Computed values

trigonal Nb3Fe7CoAl (P3m1), neutral niobium vacancy defect (VNb) (next to 12 Fe and 4 Nb), supercell of 36 atoms by DFT (PBEsol) (remark: not the ground state) → average DOS within approximately ±0.4 eV of the Fermi level 1.151 states/eV per atom, degree of spin polarisation around E_F -1.35 %, max. atomic spin moment m_s 1.548 μ_B